[transition-state theory on HSE06-D3(BJ)//r2SCAN+rVV10] amorphous HfO2 surface bearing 6.7 OH groups per nm², reaction O-H* + MoO2Cl2 → O-MoOCl2(OH)*, A = 1.19 nm², P = 10 Pa (remark: r2SCAN+rVV10 missed its lab check on sticking probabilities; a higher saddle may lie on the way; one patch of a glass that a learned potential made; the product can fall back, so it assumes a further step that takes 1 s; with estimated vibrations): lg(r_net / s⁻¹) per site, competing pathways excluded, T = 150 °C = -1.2, lg(r_net / s⁻¹) per site, competing pathways excluded, T = 250 °C = -0.9, lg(r_net / s⁻¹) per site, competing pathways excluded, T = 350 °C = -0.9, lg(r_net / s⁻¹) per site, competing pathways excluded, T = 450 °C = -2.3
[transition-state theory on rev-vdW-DF2//r2SCAN+rVV10] clean W(110), reaction HfCl4 → HfCl3* + Cl* at a full inhibitor layer of butylphosphonic acid (bound by BuPO3H2 → PC4H10O3* + ½ H2; 5.4 per nm²), A = 1.48 nm², P = 10 Pa (remark: not checked against measurements; from a constrained structure, not a true saddle; includes a rearrangement of the surface; the inhibitors move aside, over an unknown barrier; the product can fall back, so it assumes a further step that takes 1 s; the top may be a constrained point on the way into the layer; with estimated vibrations): lg(r_net / s⁻¹) per site, competing pathways excluded, T = 150 °C = -20.3, lg(r_net / s⁻¹) per site, competing pathways excluded, T = 250 °C = -16.6, lg(r_net / s⁻¹) per site, competing pathways excluded, T = 350 °C = -14.2